Crystal & Symmetry & Theory & Remark & m$_{e}$* [m_e] \\
\hline
InIrS & No. 31 & r²SCAN & doubtful & 1.83 \\
BC$_{4}$Ga$_{3}$K$_{4}$ & No. 44 & HSE06 & - & 0.29 \\
AlN$_{2}$Y & No. 12 & LDA & - & 0.35 \\
AgCs$_{2}$H$_{6}$Rh & No. 164 & OFR2 & doubtful & 1.38 \\
ZnHgTeSe & Cm & HSE06 & - & 0.06 \\
AgCuIn$_{2}$Se$_{4}$ & No. 121 & TASK & - & 0.08 \\
Cd$_{3}$Hg$_{2}$SSe$_{4}$ & No. 160 & HSE06 & - & 0.06 \\
CsLi$_{4}$RbSb$_{2}$ & No. 25 & r²SCAN & - & 0.27 \\
Be$_{2}$Cd$_{2}$Se$_{3}$Te & No. 6 & optB88-vdW & - & 0.11 \\
AlIrLiTa & No. 216 & r2SCAN+D3(BJ) & - & 0.33 \\
ZnCd3STe3 & R3m & PBEsol+U & - & 0.07 \\
Bi$_{4}$HfPt$_{4}$Ti$_{2}$ & No. 121 & BEEF-vdW & - & 0.28 \\
Cs3Li3P2 & R-3m & LDA & - & 0.22 \\
MgZnGe2P4 & I-4 & optPBE-vdW & doubtful & 0.22 \\
Br$_{3}$Zn & No. 5 & HSE12 & doubtful & 1.89 \\
AuPSr$_{2}$ & No. 225 & r²SCAN & - & 0.17 \\
CaS$_{3}$ & No. 113 & PBEsol & - & 0.51 \\
LiSbTe$_{2}$ & No. 166 & PBEsol & - & 0.15 \\
Ga$_{2}$Mg$_{2}$Se$_{5}$ & No. 164 & PBEsol+D3(BJ) & - & 0.11 \\
In$_{3}$Sb$_{2}$Se$_{6}$Y & No. 8 & rMS-RPBEl & doubtful & 0.29 \\
Cd$_{2}$Pb$_{3}$S$_{5}$ & No. 166 & HSE06 & doubtful & 0.21 \\
AsO$_{5}$Ta & No. 85 & rMS-RPBEl & - & 0.55 \\
ZnCdGeSe4 & I-4 & LDA & - & 0.15 \\
Ba$_{2}$BrGaO$_{3}$ & No. 129 & GAM & - & 0.36 \\